According to HSE06 on r²SCAN+rVV10 geometries, polar o-HfO<sub>2</sub> with 6.25% of the cations replaced by In and 1.56% of the O sites left vacant as compensation (fully relaxed, one Hf<sub>30</sub>In<sub>2</sub>O<sub>63</sub> SQS, uniform shift-across (SA) switching path through Pbcm, O passing through the cation planes) has a calculated band-gap energy (at the transition state) of 4.94 eV.

At the rev-vdW-DF2 level, ZnCl<sub>2</sub> in P4<sub>2</sub>/nmc, no. 137 (remark: has imaginary modes; on a k-mesh that can miss the band edges) shows a calculated band-gap energy of 3.64 eV.

According to r²SCAN+rVV10, a MoSSe-on-WSe<sub>2</sub> heterobilayer in AbA CaC registry (S-Mo-Se with S at the interface) (atomic planes listed from the bottom, A/B/C for anions, layers strained to share one in-plane unit cell) (remark: not checked against measurements) has a calculated band-gap energy of 0.63 eV.

According to HSE06 on r²SCAN+rVV10 geometries, wurtzite GaN with Y on 33.3% of the cation sites ((0001) film at -1% biaxial strain, one quasi-random Ga32Y16N48 cell, uniform polarization reversal through the layered hexagonal structure) has a calculated band-gap energy (at the transition state) of 2.72 eV.

At the r2SCAN level, monoclinic (P21/c) Hf0.5Zr0.5O2 with Ge on 18.8% of the cation sites (stress-free, one quasi-random Hf13Zr13Ge6O64 cell) (remark: not checked against measurements; the monoclinic phase is strongly distorted) shows a calculated band-gap energy (counting any defect levels) of 4.01 eV.

At the HSE06 on r²SCAN+rVV10 geometries level, polar o-HfO<sub>2</sub> with 3.12% of the cations replaced by Ca and 1.56% of the O sites left vacant as compensation ((001) film, in-plane biaxial strain -1%, a single quasi-random Hf<sub>31</sub>CaO<sub>63</sub> configuration) (remark: not checked against measurements) shows a calculated band-gap energy (counting any defect levels) of 5.23 eV.

At the HSE06 on r²SCAN+rVV10 geometries level, NaCl-type Al<sub>0.67</sub>Sc<sub>0.33</sub>N with Ga substituting 25% of the cations (0 GPa, Al<sub>20</sub>Sc<sub>16</sub>Ga<sub>12</sub>N<sub>48</sub> quasirandom supercell, single configuration) (remark: this method missed its lab check) shows a calculated band-gap energy (counting any defect levels) of 2.78 eV.

According to PBEsol, rs-Zn<sub>0.67</sub>Mg<sub>0.33</sub>O with 2.08% Sn and 2.08% charge-compensating vacancies on the cation sites (0 GPa, Zn<sub>30</sub>Mg<sub>16</sub>SnO<sub>48</sub> quasirandom supercell, single configuration) (remark: the same calculation in HSE06 missed its lab check) has a calculated band-gap energy (counting any defect levels) of 1.54 eV.

According to HSE06 on r²SCAN+rVV10 geometries, polar o-Hf<sub>0.5</sub>Zr<sub>0.5</sub>O<sub>2</sub> with 6.25% of the cations replaced by La and 1.56% of the O sites left vacant as compensation (coherent with the (001) plane of the polar phase at -3% biaxial strain, in its own most stable orientation, one SQS supercell (Hf<sub>15</sub>Zr<sub>15</sub>La<sub>2</sub>O<sub>63</sub>)) (remark: not checked against measurements) has a calculated band-gap energy (counting any defect levels) of 5.13 eV.

At the HSE06 on r²SCAN+rVV10 geometries level, zinc blende GaN with Zn on 8.33% of the cation sites and Ti on 8.33% of the cation sites (stress-free, one quasi-random Ga40Zn4Ti4N48 cell) (remark: this method missed its lab check) shows a calculated band-gap energy (counting any defect levels) of 2.80 eV.

At the HSE06 on r²SCAN+rVV10 geometries level, rutile TiO2 with 1 Sc for Ti and 1 interstitial H in 16 formula units (lowest arrangement found, stress-free, space group P1) (remark: not checked against measurements; the rutile cell can't hold a distortion that may lower it) shows a calculated band-gap energy of 3.47 eV.

At the HSE06 on r²SCAN+rVV10 geometries level, an R-stacked bilayer of trigonal prismatic WSe<sub>2</sub> with the top-layer anions directly above the bottom-layer metal atoms (1 GPa out-of-plane compression, bottom-to-top site notation, anions capitalized) (remark: not checked against measurements) shows a calculated band-gap energy of 1.83 eV.